pyrophanite (MnO₃Ti) (space group R3̄) (start: HSE06) was studied in spin-polarised G₀W₀@HSE06, where its separation between the conduction band edge and the lowest unoccupied d level in G₀W₀ starting from HSE06 equals 0.00 eV.
Within spin-polarised G₀W₀@HSE06, rock-salt MnO (start: HSE06) is found to have a separation between the conduction band edge and the lowest unoccupied d level in G₀W₀ starting from HSE06 of 2.02 eV.